First-principles data

| Compound | Space group | Functional | Remark | Result |
|---|---|---|---|---|
| Cr1 Ge2 La6 S14 | P1 | r²SCAN | - | gap slope with pressure -13.6 meV/GPa; calculated gap slope with log volume 0.86 eV; calculated least direct gap slope with log volume 0.88 eV; log moment slope with log volume 0.08; hydrostatic bulk modulus 63.3 GPa |
| NaNb3Te4O16 | P21/m | r²SCAN | - | gap slope with pressure -36.6 meV/GPa; calculated gap slope with log volume 1.98 eV; calculated least direct gap slope with log volume 1.73 eV; hydrostatic bulk modulus 54.0 GPa |
| Al3 Cr1 O8 Zn2 | R$\bar{3}$m | r²SCAN+U | - | gap slope with pressure 10.7 meV/GPa; calculated gap slope with log volume -2.23 eV; calculated least direct gap slope with log volume -2.23 eV; log moment slope with log volume 0.13; hydrostatic bulk modulus 209 GPa |
| Bi2 S1 Sr4 | Cmce | r²SCAN+rVV10 | - | gap slope with pressure 70.2 meV/GPa; calculated gap slope with log volume -2.34 eV; calculated least direct gap slope with log volume -2.34 eV; hydrostatic bulk modulus 33.3 GPa |
| lithium dysprosium tetraphosphate (LiDyP$_4$O$_{12}$) | C2/c | r²SCAN | 4f levels left out | gap slope with pressure 58.6 meV/GPa; calculated gap slope with log volume -3.52 eV; calculated least direct gap slope with log volume -3.58 eV; hydrostatic bulk modulus 60.1 GPa |
| C$_3$H$_4$BrN$_3$O$_3$Pb | Pna2$_1$ | r²SCAN+rVV10 | - | gap slope with pressure -56.4 meV/GPa; calculated gap slope with log volume 1.33 eV; calculated least direct gap slope with log volume 1.35 eV; hydrostatic bulk modulus 23.6 GPa |
| As1 Cs4 K2 Sb1 | P$\bar{6}$m2 | r²SCAN+rVV10 | - | gap slope with pressure 85.2 meV/GPa; calculated gap slope with log volume -1.08 eV; calculated least direct gap slope with log volume -1.62 eV; hydrostatic bulk modulus 12.6 GPa |
| Mo3 S6 Se2 W1 | P3m1 | r²SCAN+rVV10 | - | gap slope with pressure -28.4 meV/GPa; calculated gap slope with log volume 1.15 eV; calculated least direct gap slope with log volume -1.70 eV; hydrostatic bulk modulus 40.4 GPa |
| C$_{12}$H$_9$Ag$_3$As$_2$N$_2$O$_{12}$ | P$\bar{1}$ | r²SCAN+rVV10 | - | gap slope with pressure -73.3 meV/GPa; calculated gap slope with log volume 1.85 eV; calculated least direct gap slope with log volume 2.26 eV; hydrostatic bulk modulus 25.3 GPa |
| S3 Sb1 Y1 | P2$_1$/m | r²SCAN+rVV10 | - | gap slope with pressure -5.4 meV/GPa; calculated gap slope with log volume 0.34 eV; calculated least direct gap slope with log volume -0.59 eV; hydrostatic bulk modulus 62.0 GPa |
| Cu1 Ge2 O6 Zn1 | C2/c | r²SCAN | - | gap slope with pressure -14.4 meV/GPa; calculated gap slope with log volume 1.32 eV; log moment slope with log volume -0.06; hydrostatic bulk modulus 91.2 GPa |
| O9 P2 Sr1 V2 | Pnma | r²SCAN+U | - | gap slope with pressure 6.7 meV/GPa; calculated gap slope with log volume -0.62 eV; calculated least direct gap slope with log volume -0.62 eV; log moment slope with log volume 0.09; hydrostatic bulk modulus 92.0 GPa |